Simulation summary

compound & space group & system & theory & remark & result \\
\hline
orthorhombic TiMo2RuN2 & No. 44 & - & HISS & - & average DOS within approximately ±0.2 eV of the Fermi level 0.218 states/eV per atom \\
trigonal PdAuNiSn2 & No. 156 & +1% biaxial strain in the (10-10) plane, other dimensions held & LDA (VWN) & - & average DOS within approximately ±0.2 eV of the Fermi level 0.418 states/eV per atom \\
TaRhPt & P63/mmc & - & HSE06 & - & average DOS within approximately ±0.2 eV of the Fermi level 0.240 states/eV per atom; Voigt–Reuss–Hill shear modulus 83.14 GPa; VRH Young's modulus 226.8 GPa; elastic stiffness coefficient c11 433.9 GPa; elastic stiffness coefficient c12 242.7 GPa; elastic stiffness coefficient c13 175.9 GPa \\
trigonal TaWS3Te & No. 156 & +3% uniaxial strain along [1-100] & rVV10 & - & average DOS within approximately ±0.2 eV of the Fermi level 0.480 states/eV per atom; ΔE vs. the undeformed cell 9.479 meV per atom; σ_uniaxial (tensile > 0) 4.666 GPa \\
CoPt8 & I4/mmm & - & r2SCAN & doubtful: two programs disagree under PBEsol & average DOS within approximately ±0.2 eV of the Fermi level 1.036 states/eV per atom \\
tetragonal BaIrRhC2 & No. 119 & - & r2SCAN-L & - & average DOS within approximately ±0.2 eV of the Fermi level 0.205 states/eV per atom \\
monoclinic AuGeAs2 & No. 12 & - & optB88-vdW & - & average DOS within approximately ±0.2 eV of the Fermi level 0.361 states/eV per atom; Fermi velocity averaged over the Fermi surface 8.560 10⁵ m/s \\
SrNiAgZn & R3m & - & SCAN+rVV10 & - & average DOS within approximately ±0.2 eV of the Fermi level 0.452 states/eV per atom; Fermi velocity averaged over the Fermi surface 5.542 10⁵ m/s \\